crystal  symmetry  system  method  remark  result
orthorhombic Ni2PtCoFe4  Pmm2  -  PBEsol+DMFT  -  largest lasting moment of a d shell in the paramagnet 2.455 μB; largest instantaneous moment of a d shell 2.721 μB
orthorhombic PbKF2Br(100)  Cmcm  11.9 Å film  HISS  doubtful: it includes the strain energy of another functional's geometry  surface energy 0.29 J/m²